At the PBEsol on HSE06 geometries level, the H–H complex ($\mathrm{H_{i}}$–$\mathrm{H_{i}}$) in rock-salt MgO (charge -1, spin 1/2, about D2h symmetry, nucleus: Mg with 1 H at 2.04 Å and 6 O at 2.04 to 2.19 Å, 2.04 Å from the atom with the most spin, mean of 4 alike) (remark: this charge is never the stable one; the isotropic part lacks core polarization) shows an isotropic hyperfine constant a(²⁵Mg) of -3.53 MHz and an anisotropic ²⁵Mg hyperfine coupling constant b (A∥ = a + 2b) of -0.79 MHz.